| Crystal | Space group | Functional | Result |
|---|---|---|---|
| Ca2FeAl2HSi4BO16 | P-1 | r2SCAN+U | average QTAIM charge of O -1.65 e |
| hexagonal Ti2Ga | P6_3/mmc | DFT-r2SCAN | average QTAIM charge of Ti 0.84 e; average QTAIM charge of Ga -1.68 e |
| orthorhombic NaV2O5 | Pmmn | r2SCAN+U | average QTAIM charge of Na 0.90 e; average QTAIM charge of V 2.22 e; average QTAIM charge of O -1.07 e |
| cubic MnPdZn2 | Fm-3m | DFT-r2SCAN | average QTAIM charge of Mn 0.63 e; average QTAIM charge of Pd -0.82 e; average QTAIM charge of Zn 0.10 e |
| Sr2BiF | Cmce | r2SCAN+rVV10 | average QTAIM charge of Sr 1.45 e; average QTAIM charge of Bi -1.99 e; average QTAIM charge of F -0.90 e |
| rhombohedral Ba2Pd6AlP | R-3m | DFT-r2SCAN | average QTAIM charge of Ba 1.33 e; average QTAIM charge of Pd -0.68 e; average QTAIM charge of Al 1.74 e; average QTAIM charge of P -0.32 e |
| monoclinic CsTlNiI4 | P2_1/m | r2SCAN+U+rVV10 | average QTAIM charge of Cs 0.83 e; average QTAIM charge of Tl 0.63 e; average QTAIM charge of Ni 0.74 e; average QTAIM charge of I -0.55 e |
| monoclinic HfZrTiNi3PdAs4 | Pm | DFT-r2SCAN | average QTAIM charge of Hf 1.64 e; average QTAIM charge of Zr 1.64 e; average QTAIM charge of Ti 1.44 e; average QTAIM charge of Ni -0.17 e; average QTAIM charge of Pd -0.62 e; average QTAIM charge of As -0.90 e |
| monoclinic Pd8Zn2In | C2/m | DFT-r2SCAN | average QTAIM charge of Pd -0.24 e; average QTAIM charge of Zn 0.54 e; average QTAIM charge of In 0.84 e |
| monoclinic Mg2HfNbN4 | P2/m | DFT-r2SCAN | average QTAIM charge of Mg 1.73 e; average QTAIM charge of Hf 2.30 e; average QTAIM charge of Nb 2.17 e; average QTAIM charge of N -1.98 e |
| orthorhombic Sr2Ir2Zn | Immm | DFT-r2SCAN | average QTAIM charge of Sr 1.30 e; average QTAIM charge of Ir -1.31 e; average QTAIM charge of Zn 0.02 e |
| monoclinic MnPdAu | Cm | DFT-r2SCAN | average QTAIM charge of Mn 0.96 e; average QTAIM charge of Pd -0.39 e; average QTAIM charge of Au -0.57 e |
| tetragonal Rh2Ga | I4/mmm | DFT-r2SCAN | average QTAIM charge of Rh -0.34 e; average QTAIM charge of Ga 0.68 e |
| monoclinic MnPO4 | C2/c | r2SCAN+U | average QTAIM charge of Mn 1.94 e; average QTAIM charge of P 3.89 e; average QTAIM charge of O -1.46 e |
| monoclinic Y4SiSbSe2 | P2/m | r2SCAN+rVV10 | average QTAIM charge of Y 1.74 e; average QTAIM charge of Si -2.14 e; average QTAIM charge of Sb -1.79 e; average QTAIM charge of Se -1.52 e |
| triclinic C11H17ClO2 | P-1 | r2SCAN+rVV10 | average QTAIM charge of C 0.11 e; average QTAIM charge of H 0.08 e; average QTAIM charge of O -1.16 e; average QTAIM charge of Cl -0.29 e |
| monoclinic Ta3O6N | Cm | DFT-r2SCAN | average QTAIM charge of Ta 2.99 e; average QTAIM charge of O -1.22 e; average QTAIM charge of N -1.64 e |
| hexagonal Ta2Co3Si | P6_3/mmc | DFT-r2SCAN | average QTAIM charge of Ta 1.11 e; average QTAIM charge of Co -0.67 e; average QTAIM charge of Si -0.23 e |
| rhombohedral Tl2SrTe2 | R-3m | r2SCAN+rVV10 | average QTAIM charge of Tl 0.37 e; average QTAIM charge of Sr 1.47 e; average QTAIM charge of Te -1.11 e |
| orthorhombic Rb2Zn5Sb4 | Cmcm | r2SCAN+rVV10 | average QTAIM charge of Rb 0.76 e; average QTAIM charge of Zn 0.33 e; average QTAIM charge of Sb -0.79 e |
| Ca2NbO3N | Cmc21 | DFT-r2SCAN | average QTAIM charge of Ca 1.57 e; average QTAIM charge of Nb 2.61 e; average QTAIM charge of O -1.38 e; average QTAIM charge of N -1.60 e |
| tetragonal Ti8PdAg3 | P4/mmm | DFT-r2SCAN | average QTAIM charge of Pd -1.28 e; average QTAIM charge of Ag -1.00 e |
| Sr2SnO4 | Pbam | DFT-r2SCAN | average QTAIM charge of Sr 1.58 e; average QTAIM charge of Sn 2.46 e; average QTAIM charge of O -1.40 e |
| MgZr2Zn2 | P4/mbm | DFT-r2SCAN | average QTAIM charge of Mg 1.35 e; average QTAIM charge of Zr 1.03 e; average QTAIM charge of Zn -1.71 e |